Q: What does DFT-LDA give for MgSnZn4O6 (Cm) (remark: doubtful: the cell and its end members may not have kept one structure)?
A: The energy of mixing from MgZn2O3 and SnZn2O3 in the Cm structure is 21.89 meV/atom.